[DFT-r2SCAN] Sr3Ir4Sn4 [I-42m], neutral Sn vacancy, 33-atom cell, from the pure elements: formation energy = 3.0 eV
[DFT-HSE06] BaCuBiAs [P4/nmm], neutral Bi vacancy, 32-atom cell, from the pure elements (remark: doubtful: it includes the strain energy of another functional's geometry): formation energy = 0.6 eV
[PET-OMAD-S (machine-learned potential)] vanadium gallium boride (V5GaB2) [I4/mcm], v_V^0 defect (14-fold site), 32 atoms per supercell, pure elements as reference: formation energy = 3.3 eV
[MACE-MPA-0 (machine-learned potential)] sodium calcium aluminum phosphide (Na3Ca3AlP4) [P63mc], P_i^0 defect, 44 atoms per supercell, pure elements as reference: formation energy = 0.8 eV
[DFT-r2SCAN] MoCo8 intermetallic [I4/mmm], Mo_Co^0 defect (next to 10 Co and 2 Mo), cobalt-rich, 27 atoms/cell: formation energy = -0.6 eV
[DFT-PBEsol] potassium chromium sulfide (KCr5S8) [C2/m], V_S^0 defect (site 1 of 4), 28 atoms per supercell, pure elements as reference (remark: not the ground state): formation energy = 3.1 eV
[DFT-PBEsol] titanium tungsten aluminum carbide (Ti3W3Al2C4) [P3m1], V_W^0 defect (site 2 of 3), 48 atoms per supercell, pure elements as reference: formation energy = 0.7 eV
[PET-OMAD-S (machine-learned potential)] Hg2AsCl2 [C2/m], As_i^0 defect, 40 atoms per supercell, pure elements as reference: formation energy = 0.9 eV
[DFT-HSE06] NaSeAsS [Cc], V_As^0 defect, 32 atoms per supercell, pure elements as reference: formation energy = 1.8 eV
[r2SCAN+SOC] lanthanum palladium arsenide (La2PdAs2) [P63/mmc], La_Pd^0 defect, 30 atoms per supercell, pure elements as reference (remark: doubtful: it includes the strain energy of another functional's geometry): formation energy = 2.5 eV
[SG4] lanthanum palladium sulfide (LaPd3S4) [Pm-3n], B_i^0 defect, 32 atoms per supercell, pure elements as reference: formation energy = 1.9 eV
[DFT-PBEsol] yttrium niobium carbide (Y2Nb2C3) [P-1], Y_Nb^0 defect, 35 atoms per supercell, pure elements as reference: formation energy = 1.1 eV